DFT results

perovskite-type SrHfO3 co-doped on the Hf sublattice with 1 Y and 1 Ta per 8 formula units (most favorable arrangement found, cell and ions relaxed, space group P-1, referred to pseudo-cubic axes a ≤ b ≤ c) was studied in PBEsol on r2SCAN+rVV10 geometries (remark: this method missed its lab check), where its ion-clamped dielectric constant in the a direction equals 4.44, its clamped-ion permittivity along the b axis equals 4.46 and its optical-frequency dielectric constant for E ∥ c equals 4.47.
a rutile cell of 16 TiO2 formula units with 2 Ti replaced with Al and 1 O atom removed (lowest-energy configuration found, (001) film under +2% biaxial strain, space group Cm, ideal rutile axes with a ≤ b) was studied in GGA-PBEsol (remark: the same calculation in PBEsol on the r2SCAN+rVV10 structure missed its lab check; the rutile cell can't hold a distortion that may lower it), where its ion-clamped dielectric constant in the a direction equals 5.93, its clamped-ion permittivity along the b axis equals 5.93 and its optical-frequency dielectric constant for E ∥ c equals 7.40.
Within GGA-PBEsol, CaZrO3 perovskite (biaxially strained (110) film, ε = 0%, space group P-1, pseudo-cubic frame with a ≤ b) (remark: the same calculation in PBEsol on the r2SCAN+rVV10 structure missed its lab check) is found to have an ion-clamped dielectric constant in the a direction of 4.63, a clamped-ion permittivity along the b axis of 4.71 and an optical-frequency dielectric constant for E ∥ c of 4.71.
Within GGA-PBEsol, perovskite SrTiO3 with 2 substitutional Ta_Ti and 1 V_Sr in 8 formula units (most stable configuration found, fully relaxed, P2 symmetry, pseudocubic a ≤ b ≤ c) (remark: the same calculation in PBEsol on the r2SCAN+rVV10 structure missed its lab check) is found to have an ion-clamped dielectric constant in the a direction of 5.92, a clamped-ion permittivity along the b axis of 5.99 and an optical-frequency dielectric constant for E ∥ c of 5.68.
Within LDA, Y/F co-doped CaTiO3 perovskite (1 Y replacing Ti and 1 F replacing O per 8 f.u.) (most stable configuration found, fully relaxed, P1 symmetry, pseudocubic a ≤ b ≤ c) (remark: the same calculation in PBEsol on the r2SCAN+rVV10 structure missed its lab check) is found to have an ion-clamped dielectric constant in the a direction of 5.65, a clamped-ion permittivity along the b axis of 5.64 and an optical-frequency dielectric constant for E ∥ c of 5.43.
rutile TiO2 with 1 Sn for Ti in 8 formula units ((001) film at -2% biaxial strain, space group C2/m, the ideal rutile cell's axes a ≤ b) was studied in GGA-PBEsol (remark: the same calculation in PBEsol on the r2SCAN+rVV10 structure missed its lab check; functionals give different space groups), where its ion-clamped dielectric constant in the a direction equals 6.94, its clamped-ion permittivity along the b axis equals 6.94 and its optical-frequency dielectric constant for E ∥ c equals 8.02.
(La, Sb) co-doped rutile TiO2 with 1 La and 1 Sb on Ti sites in 8 formula units (lowest-energy configuration found, relaxed to zero stress, space group C2, parent rutile axes with a ≤ b) was studied in LDA (remark: the same calculation in PBEsol on the r2SCAN+rVV10 structure missed its lab check; the rutile cell is partly reconstructed; functionals give different forms of the rutile cell), where its ion-clamped dielectric constant in the a direction equals 5.83, its clamped-ion permittivity along the b axis equals 5.83 and its optical-frequency dielectric constant for E ∥ c equals 6.44.
Within LDA, B1 MgO (coherent epitaxial (001) film on VN substrate, space group I4/mmm, axes a_pc ≤ b_pc) (remark: the same calculation in PBEsol on the r2SCAN+rVV10 structure missed its lab check) is found to have an ion-clamped dielectric constant in the a direction of 3.03, a clamped-ion permittivity along the b axis of 3.03 and an optical-frequency dielectric constant for E ∥ c of 3.14.
Within PBEsol on r2SCAN+rVV10 geometries, rutile TiO2 with 1 Si for Ti in 8 formula units ((101) film clamped to the lattice of MoO2, space group P1, the ideal rutile cell's axes) (remark: this method missed its lab check) is found to have an ion-clamped dielectric constant in the a direction of 5.68, a clamped-ion permittivity along the b axis of 5.87 and an optical-frequency dielectric constant for E ∥ c of 7.62.
a (001) superlattice of rutile TiO2 and HfO2 (1 and 1 cation planes in turn, stress-free, space group Cmm2, the ideal rutile cell's axes a ≤ b) was studied in GGA-PBEsol (remark: the same calculation in PBEsol on the r2SCAN+rVV10 structure missed its lab check; its symmetry isn't settled), where its ion-clamped dielectric constant in the a direction equals 5.57, its clamped-ion permittivity along the b axis equals 5.57 and its optical-frequency dielectric constant for E ∥ c equals 5.88.
perovskite BaTiO3 with 1 Ca for Ti and 1 O vacancy in 8 formula units (lowest arrangement found, stress-free, space group P1, pseudocubic axes a ≤ b ≤ c) was studied in GGA-PBEsol (remark: the same calculation in PBEsol on the r2SCAN+rVV10 structure missed its lab check; a lower form of the perovskite cell exists; functionals give different space groups), where its ion-clamped dielectric constant in the a direction equals 5.52, its clamped-ion permittivity along the b axis equals 5.07 and its optical-frequency dielectric constant for E ∥ c equals 5.11.
Within LDA, a (110) SrTiO3/BaZrO3 perovskite SL (3 and 1 cation planes in turn, stress-free, space group Pmc21, pseudocubic axes a ≤ b) (remark: the same calculation in PBEsol on the r2SCAN+rVV10 structure missed its lab check; its symmetry isn't settled) is found to have an ion-clamped dielectric constant in the a direction of 5.82, a clamped-ion permittivity along the b axis of 5.82 and an optical-frequency dielectric constant for E ∥ c of 5.40.
Within GGA-PBEsol, rutile TiO2 with 1 Ti replaced by Ge in a supercell of 8 formula units (P-1 phase in a (101) film epitaxially constrained to the RuO2 lattice, referred to ideal rutile axes) (remark: the same calculation in PBEsol on the r2SCAN+rVV10 structure missed its lab check) is found to have an ion-clamped dielectric constant in the a direction of 6.96, a clamped-ion permittivity along the b axis of 6.76 and an optical-frequency dielectric constant for E ∥ c of 8.13.
Within PBEsol on r2SCAN+rVV10 geometries, rutile TiO2 ((101) film at -1% biaxial strain, space group P21/c, the ideal rutile cell's axes) (remark: this method missed its lab check) is found to have an ion-clamped dielectric constant in the a direction of 7.49, a clamped-ion permittivity along the b axis of 7.45 and an optical-frequency dielectric constant for E ∥ c of 8.79.
Hf-substituted anatase TiO2 (1 Hf on Ti sites per 8 formula units) (film orientation: (001), biaxial strain: 0%, space group: P-42m, axes: ideal anatase cell with a ≤ b) was studied in LDA (remark: the same calculation in PBEsol on the r2SCAN+rVV10 structure missed its lab check), where its ion-clamped dielectric constant in the a direction equals 6.53, its clamped-ion permittivity along the b axis equals 6.53 and its optical-frequency dielectric constant for E ∥ c equals 5.91.
Within PBEsol on r2SCAN+rVV10 geometries, the anatase polymorph of TiO2 with substitution of 2 Ti by Sc and 2 O by F in every 8 formula units (lowest-energy configuration found, relaxed to zero stress, space group C2/m, parent anatase axes with a ≤ b) (remark: this method missed its lab check) is found to have an ion-clamped dielectric constant in the a direction of 5.30, a clamped-ion permittivity along the b axis of 5.79 and an optical-frequency dielectric constant for E ∥ c of 4.88.
Within LDA, NdScO3 perovskite (stress-free Pnma crystal, a ≤ b ≤ c along the pseudocubic cell edges) (remark: the same calculation in PBEsol on the r2SCAN+rVV10 structure missed its lab check) is found to have an ion-clamped dielectric constant in the a direction of 4.81, a clamped-ion permittivity along the b axis of 5.05 and an optical-frequency dielectric constant for E ∥ c of 5.05.
perovskite BaTiO3 with 7 Ti replaced by Sn in a supercell of 8 formula units (one quasi-random cell, stress-free, space group Pm-3m, pseudocubic axes a ≤ b ≤ c) was studied in PBEsol on r2SCAN+rVV10 geometries (remark: this method missed its lab check), where its ion-clamped dielectric constant in the a direction equals 4.97, its clamped-ion permittivity along the b axis equals 4.97 and its optical-frequency dielectric constant for E ∥ c equals 4.97.
Within GGA-PBEsol, the 8-formula-unit anatase TiO2 cell containing 1 substitutional Pb_Ti and 2 interstitial H_i (space group P2, fully optimized lattice, most stable atomic arrangement found, axes referred to ideal anatase with a ≤ b) (remark: the same calculation in PBEsol on the r2SCAN+rVV10 structure missed its lab check) is found to have an ion-clamped dielectric constant in the a direction of 6.24, a clamped-ion permittivity along the b axis of 6.24 and an optical-frequency dielectric constant for E ∥ c of 5.94.
B1 SrO (stress-free, space group Fm-3m, pseudocubic axes a ≤ b ≤ c) was studied in LDA (remark: the same calculation in PBEsol on the r2SCAN+rVV10 structure missed its lab check), where its ion-clamped dielectric constant in the a direction equals 3.88, its clamped-ion permittivity along the b axis equals 3.88 and its optical-frequency dielectric constant for E ∥ c equals 3.88.
rutile TiO2 with 1 Mg for Ti and 1 O vacancy in 8 formula units (lowest arrangement found, stress-free, space group Cm, the ideal rutile cell's axes a ≤ b) was studied in GGA-PBEsol (remark: the same calculation in PBEsol on the r2SCAN+rVV10 structure missed its lab check), where its ion-clamped dielectric constant in the a direction equals 6.00, its clamped-ion permittivity along the b axis equals 6.00 and its optical-frequency dielectric constant for E ∥ c equals 6.83.
Within LDA, perovskite SrTiO3 with 1 Sr replaced by Ba in a supercell of 4 formula units ((001) film at -1% biaxial strain, space group Cmm2, pseudocubic axes a ≤ b) (remark: the same calculation in PBEsol on the r2SCAN+rVV10 structure missed its lab check; for one orientation of the dopants) is found to have an ion-clamped dielectric constant in the a direction of 6.39, a clamped-ion permittivity along the b axis of 6.37 and an optical-frequency dielectric constant for E ∥ c of 6.05.
Within PBEsol on r2SCAN+rVV10 geometries, the anatase polymorph of TiO2 with 1 O-site vacancy and substitution of 2 Ti by Al per 8 formula units (lowest-energy configuration found, relaxed to zero stress, space group P-1, parent anatase axes with a ≤ b) (remark: this method missed its lab check; the anatase cell is partly reconstructed; a lower form of the anatase cell exists) is found to have an ion-clamped dielectric constant in the a direction of 5.53, a clamped-ion permittivity along the b axis of 5.55 and an optical-frequency dielectric constant for E ∥ c of 5.57.
Within PBEsol on r2SCAN+rVV10 geometries, LaAlO3 perovskite (biaxially strained (110) film, ε = 0%, space group R-3c, pseudo-cubic frame with a ≤ b) (remark: this method missed its lab check; its symmetry isn't settled) is found to have an ion-clamped dielectric constant in the a direction of 4.81, a clamped-ion permittivity along the b axis of 4.81 and an optical-frequency dielectric constant for E ∥ c of 4.81.